formula & space group & theory & remark & phonon-limited electron mean free path at 295 K along the a axis, calculated as ρλ divided by the phonon-limited resistivity [nm] & electron mean free path λ along c at 295 K, from the ρλ product and the phonon-limited resistivity [nm] & current-weighted electron MFP along a at 295 K [nm] & current-weighted electron MFP along c at 295 K [nm] \\
\hline
W-Ni compound WNi4 & I4/m, #87 & r2SCAN + spin-orbit coupling + Boltzmann transport & the same calculation in r2SCAN missed its lab check & 4.32 & 4.59 & 4.97 & 5.15 \\